DFT results

Al5Ti2Ge(010) slab in Cmmm, No. 65 by r²SCAN => workfunction 4.1 eV